According to r²SCAN, Al3MgEu [No. 22] has an electronic DOS in a window of about ±0.4 eV centered on the Fermi energy of 1.158 states/eV per atom, a degree of spin polarisation around E_F of 78.32 %, a G_VRH of 41.68 GPa, a VRH Young's modulus of 99.46 GPa, a maximum local spin moment of 6.919 μ_B and a Poisson's ratio (Hill) of 0.193.
According to vdW-DF3-opt1, a (111)-oriented surface of Tl3Sr [No. 221] (16.9 Å film) (remark: doubtful: it includes the strain energy of another functional's geometry) has a surface energy of 0.55 J m⁻².
At the SOGGA level, In8Al15GeP24 [R3] (remark: doubtful) shows a maximum local spin moment of 0.033 μ_B.
At the PBEsol level, CoFe5Mn2 [No. 107] shows an electronic DOS in a window of about ±0.2 eV centered on the Fermi energy of 0.953 states/eV per atom, a degree of spin polarisation around E_F of 46.01 %, a G_VRH of 108.6 GPa, a VRH Young's modulus of 283.1 GPa, a c11 of 414.0 GPa and a c12 of 105.0 GPa.
At the HISS level, a neutral magnesium vacancy in Rh2MgSi [No. 63] (24-atom cell) shows an electronic DOS in a window of about ±0.4 eV centered on the Fermi energy of 0.337 states/eV per atom.
At the r2SCAN+rVV10 level, ordered Ta0.5Nb0.5NiAl2 [No. 8] shows a ΔH_f of -0.24 eV/atom.
According to r²SCAN, nitrogen replacing oxygen (3-fold site) in Rb2H2SeO2Cl4 [No. 36] (1 in 8) (remark: doubtful: the cell's symmetry or starting geometry may have kept it from a lower structure) has a maximum local spin moment of 0.172 μ_B.
According to HSE12s, a neutral boron interstitial in GaIr2Ti [No. 139] (32-atom cell) has an electronic DOS in a window of about ±0.4 eV centered on the Fermi energy of 0.199 states/eV per atom.